| Compound | System | Method | Remark | Result |
|---|---|---|---|---|
| α-cristobalite SiO<sub>2</sub>(101) with a single-silanol surface concentration of 4.9 × 10¹⁴ cm⁻² | reaction O-Al(OMe)2* + H2O → O-Al(OH)(OMe)* + MeOH (co-reactant's ligand exchange; following O-H* + Al(OMe)3 → O-Al(OMe)2* + MeOH; the grafted Al is bonded to one O and one OH of the surface), A<sub>cell</sub> = 1.63 nm² | transition-state theory on rev-vdW-DF2//r2SCAN+rVV10 | r2SCAN+rVV10 missed its lab check on barriers; the products lie above the transition state | log10(k/s⁻¹) from the adsorbed state at 100 °C 8.4; log10(k/s⁻¹) from the adsorbed state at 200 °C 9.1; log10(k/s⁻¹) from the adsorbed state at 300 °C 9.5; log10(k/s⁻¹) from the adsorbed state at 400 °C 9.9 |
| otherwise H-terminated Si(001)-(2×1) | reaction B(CH3)3(g) → B(CH3)2* + CH3* (dissociative adsorption) at neighbouring atoms of two dimers in one row (bare Si and bare Si), in-plane supercell area 2.36 nm² | transition-state theory on rev-vdW-DF2//r2SCAN+rVV10 | r2SCAN+rVV10 missed its lab check on barriers | log10(k/s⁻¹) from the adsorbed state at 400 °C 10.7; log10(k/s⁻¹) from the adsorbed state at 600 °C 11.2; log10(k/s⁻¹) from the adsorbed state at 800 °C 11.5; log10(k/s⁻¹) from the adsorbed state at 1000 °C 11.7 |
| Si<sub>0.5</sub>Ge<sub>0.5</sub>(100)-(2×1), with one F on each dimer atom | etch step (*Si)2(*SiF)GeF + HF(g) → (*Si)2GeF2 + *SiHF (HF breaking the Ge-Si dimer bond), one Ge at the site coordinated before the step to F at 1.74 Å and Si at 2.40, 2.41 and 2.46 Å, 1.22 nm² simulation cell | transition-state theory on r2SCAN+rVV10 | this method missed its lab check on barriers; one random arrangement of the alloy | log10(k/s⁻¹) from the adsorbed state at 25 °C -14.5; log10(k/s⁻¹) from the adsorbed state at 250 °C -2.8; log10(k/s⁻¹) from the adsorbed state at 600 °C 3.5 |
| α-Al<sub>2</sub>O<sub>3</sub>(0001) hydroxylated to 15.3 bridging OH/nm² | reaction O-H* + O-Al(iBu)2* → (O)2Al(iBu)* + isobutane (later ligand exchange; following O-H* + Al(iBu)3 → O-Al(iBu)2* + isobutane; the grafted Al is bonded to one O and one OH of the surface), A<sub>cell</sub> = 1.37 nm² | transition-state theory on HSE06-D3(BJ)//r2SCAN+rVV10 | r2SCAN+rVV10 missed its lab check on barriers | log10 of the barrier-crossing rate constant (k in s⁻¹) at 100 °C 3.0; log10 of the barrier-crossing rate constant (k in s⁻¹) at 200 °C 5.2; log10 of the barrier-crossing rate constant (k in s⁻¹) at 300 °C 6.6; log10 of the barrier-crossing rate constant (k in s⁻¹) at 400 °C 7.6 |
| β2 phase of the otherwise clean GaAs(001)-(2×4) surface | reaction C(CH3)3* → H* + CH2C(CH3)2(g) (β-hydride elimination; the group's β H atom goes to the Ga atom that bore the alkyl) at a threefold atom at the trench's edge and the dimer atom that it bears (Ga-C(CH3)3 and bare As), in-plane supercell area 2.55 nm² | transition-state theory on rev-vdW-DF2//r2SCAN+rVV10 | not checked against measurements | log10(k/s⁻¹) at 400 °C 6.4; log10(k/s⁻¹) at 550 °C 7.9; log10(k/s⁻¹) at 700 °C 8.9 |
| (0001) surface of β-Si<sub>3</sub>N<sub>4</sub> terminated by F (6.0 nm⁻²) and NH (6.0 nm⁻²) | etch step (*N)SiF3 + HF(g) + NH3(g) → *NH + NH3(g) + SiF4(g) (HF breaking the last Si-N back bond, with NH3 as the proton's relay; once the site has reacted with 2 HF), A<sub>cell</sub> = 1.50 nm² | transition-state theory on HSE06-D3(BJ)//r2SCAN+rVV10 with a CCSD(T) cluster correction | r2SCAN+rVV10 missed its lab check on barriers; this method's largest rise lies between other states | log₁₀(k / 1 s⁻¹), barrier crossing from an intermediate, T = 25 °C -4.8; log₁₀(k / 1 s⁻¹), barrier crossing from an intermediate, T = 250 °C 2.8; log₁₀(k / 1 s⁻¹), barrier crossing from an intermediate, T = 600 °C 6.9 |
| clean InN(000-1)-2×2 with In adatoms | reaction NH3(g) → NH2* + H* (dissociative adsorption; NH2 goes to the In adatom and H to the N rest atom) at an adatom and the nearest rest atom (bare In and bare N), 1.30 nm² cell | transition-state theory on HSE06-D3(BJ)//r2SCAN+rVV10 | r2SCAN+rVV10 missed its lab check on barriers | log10(k/s⁻¹) from the adsorbed state at 400 °C 12.1; log10(k/s⁻¹) from the adsorbed state at 550 °C 12.2; log10(k/s⁻¹) from the adsorbed state at 700 °C 12.3 |
| (100) face of germanium in the 2×1 reconstruction, with each dimer passivated by one OH and one H and OH confined to one side of the row | etch step (*Ge)2(*GeH)Ge(OH) + HBr(g) → (*Ge)2GeBr(OH) + *GeH2 (HBr breaking the Ge-Ge dimer bond), at the Ge that loses its 2.51 Å bond, starting from O at 1.80 Å and Ge at 2.44, 2.45, 2.51 Å, 1.28 nm² surface cell | transition-state theory on RPBE//r2SCAN+rVV10 | r2SCAN+rVV10 missed its lab check on barriers; a higher saddle may lie on the way; a proton is already shared or passed in the adsorbed state | log10(k/s⁻¹) for barrier crossing from the adsorbed state at 25 °C -8.4 |
| adsorbate-free Ta(110) | reaction OMe* → H2C=O* + H* (ligand's decomposition on a metal; following MeOH → OMe* + H), in-plane supercell area 1.23 nm² | transition-state theory on RPBE//r2SCAN+rVV10 | - | log10(k/s⁻¹) at 100 °C 1.7; log10(k/s⁻¹) at 200 °C 4.0; log10(k/s⁻¹) at 300 °C 5.4; log10(k/s⁻¹) at 400 °C 6.5 |
| bare rutile TiO2(110) | etch step *OH + *OH → *O + H2O(g) (H2O forming from OH and a neighbouring OH; once the site has reacted with 2 HCl), 1.15 nm² cell | transition-state theory on HSE06-D3(BJ)//r2SCAN+rVV10 | not checked against measurements; sensitive to the slab's thickness; the initial surface may have a lower form; the products lie above the transition state | log10(k/s⁻¹) for barrier crossing at 25 °C -11.5; log10(k/s⁻¹) for barrier crossing at 250 °C -1.0; log10(k/s⁻¹) for barrier crossing at 600 °C 4.6 |